With PBEsol+D3, we obtain for ordered Cs0.5Li0.5Cl(1 0 0) [P4/nmm] (12.1 Å thick) (remark: doubtful: it includes the strain energy of another functional's geometry) a surface energy of 0.36 J/m^2.
With PBEsol, we obtain for Fe2 Mo1 Pt3(1 1 0) [P4/mmm] (7.6 Å thick) an average nearest-neighbor distance of 2.595 Å, an extent of the slab's atomic coordinates along the surface normal of 5.653 Å and a shortest interatomic distance d_min of 2.546 Å.
With r²SCAN, we obtain for an In atom occupying a Cd lattice site (In_Cd) in Cd1 Ge2 Na6 [C2/m] (on 1 of 4 sublattice sites) a D(E) averaged from about 0.4 eV below to about 0.4 eV above E_F of 0.192 states/eV per atom.
Calculations on a neutral Sn vacancy (V_Sn) (site 2 of 3) in In1 Rh3 Sn4 Sr2 [P-4m2] (supercell of 30 atoms) with r²SCAN yield a D(E) averaged from about 0.4 eV below to about 0.4 eV above E_F of 0.583 states/eV per atom.
Calculations on a W atom occupying an As lattice site (W_As) in As1 Cu3 S2 Se2 [Fmm2] (on 1 of 4 sublattice sites) with PET-OMAD-S (machine-learned potential) yield a substitution energy E_sub of -0.26 eV.
With HSE06, we obtain for a neutral N vacancy (next to 1 Cu) in La3CuN3 [P4/mmm] (28-atom cell, from the pure elements) (remark: doubtful: it includes the strain energy of another functional's geometry) an E_f of 2.72 eV.
With r²SCAN, we obtain for an Y atom occupying a Sn lattice site (Y_Sn) in kesterite CZTS (on 1 of 4 sublattice sites) a substitution energy E_sub of -3.25 eV.
With HISS, we obtain for zirconium disulfide [R-3m] a calculated E_g of 2.11 eV. When ZrS2 (P-3m1) is measured, the band gap is 1.68 eV (n-type).
With HSE06, we obtain for an As atom occupying a Te lattice site (As_Te) (next to 2 Cd and 2 Hg) in Cd5 Hg3 Se6 Te2 [P1] (on 1 of 4 sublattice sites) a calculated largest spacing between adjacent energy levels near the Fermi level of 0.380 eV and a calculated highest occupied to lowest unoccupied eigenvalue gap of 0.000 eV.
Calculations on a Sb atom occupying an As lattice site (Sb_As) (site 2 of 2) in As5 In8 N3 [I-4m2] (on 1 of 10 sublattice sites) with HSE06 yield a substitution energy E_sub of 0.99 eV.
Calculations on Hf3 S4 Se2 [P31m] with rVV10 yield a formation energy from the elements of -1.56 eV per atom.
With PBEsol, we obtain for a Sb atom occupying a Bi lattice site (Sb_Bi) in Bi1 N2 Sn1 Ti4 [P-6m2] (on 1 of 4 sublattice sites) a D(E) averaged from about 0.4 eV below to about 0.4 eV above E_F of 0.589 states/eV per atom.
Calculations on As4 Rh4 Se1 Te3 [R3] with PBEsol yield a directionally averaged hole effective mass (harmonic mean) of 0.286 m0, a G_Hill of 81.56 GPa, a Young's modulus (Voigt–Reuss–Hill average) of 204.9 GPa, a maximum phonon frequency at Γ (simulation cell) of 260.7 1/cm, an E_mix (ref. RhAsTe and RhAsSe, both P213) of 17.16 meV atom⁻¹ and a Voigt-Reuss-Hill Poisson ratio ν_VRH of 0.256.
Calculations on Na2NiPbO4 [P2/m] with LDA yield a calculated highest occupied to lowest unoccupied eigenvalue gap of 0.022 eV.
With r²SCAN, we obtain for As1 Ba1 Cu1 [P213] a unit cell dimension a of 6.702 Å.
Calculations on Y5SiTe5 [C2/m] with BEEF-vdW (remark: doubtful: it includes the strain energy of another functional's geometry) yield a formation energy from the elements of -1.31 eV per atom.
Calculations on Ca1 La2 Pt2(1 0 0) [P4/mbm] (4.0 Å thick) with HSE06 yield an electron work function of 2.25 eV.
With r2SCAN+D4, we obtain for neutral Mg on the Al site (Mg_Al) in Al1 Ca1 Mg1 [C2/m] (36-atom simulation cell, with respect to the elemental phases) (remark: doubtful: it includes the strain energy of another functional's geometry) an E_f of 0.29 eV.
Calculations on a neutral Ca vacancy (V_Ca) (site 2 of 2) in As6 Ca3 Hf2 Y1 [C2/m] (supercell of 36 atoms) with r²SCAN yield a D(E) averaged from about 0.4 eV below to about 0.4 eV above E_F of 0.369 states/eV per atom.
With LDA, we obtain for a Bi atom occupying an Ag lattice site (Bi_Ag) in 3R-silver indium oxide (on 1 of 7 sublattice sites) (remark: doubtful: it includes the strain energy of another functional's geometry) a substitution energy E_sub of 0.29 eV.
With r2SCAN+SOC, we obtain for La3 Pd2 Sn4 [C2/m] (remark: doubtful: it includes the strain energy of another functional's geometry) a formation energy from the elements of -0.91 eV per atom.
Calculations on Hg1 Mg1 S3 Zn1 [Imm2] with SCAN yield a directionally averaged hole effective mass (harmonic mean) of 0.456 m0.
Calculations on Ag1 S2 Y1(11-20) [P3m1] (10.0 Å thick) with r²SCAN yield a valence band maximum below the vacuum level of 5.24 eV.
Calculations on a neutral Ag vacancy (V_Ag) (4-fold site) in Ag5 Br2 F3 [C2/m] (30-atom simulation cell, with respect to the elemental phases) with MACE-MPA-0+D3(BJ) (machine-learned potential) yield an E_f of 0.25 eV.